Computed values

Compound  Space group  Case  Method  Volume per atom [A^3/atom]
sodium lithium bismuth iodide NaLi2BiI6  No. 146  +1.5% (0001) biaxial strain  AM05  37
intermetallic Ti3Mo2Pt  No. 123  P = 6 GPa  HSE06 hybrid DFT  15
Co4Sb4TeSe3  No. 146  -  r2SCAN meta-GGA  19
In7PAs6  No. 160  uniaxial strain ∥ [11-20]: +1%  HISS  28
intermetallic V2MoRh  No. 123  -  DFT (PBEsol)  14
zinc aluminum telluride  No. 111  -  DFT-LDA  29
černýite (copper cadmium tin sulphide)  -  P = 1.5 GPa  HSE06 hybrid DFT  21
La2AsTe  No. 166  +1% (11-20) biaxial strain  HSE06 hybrid DFT  32
magnesium lead tin telluride MgPb3Sn2Te6  No. 156  -  PET-OMAD-S (machine-learned potential)  31
MgSc2GeO6  No. 164  +1.6% (0001) biaxial strain  DFT (PBEsol)  12
Sn4SSeTe2  No. 160  +2.4% (11-20) biaxial strain  PET-OMat-S (machine-learned potential)  31
Al8CuIr3  P422  -  PET-OMAD-S (machine-learned potential)  16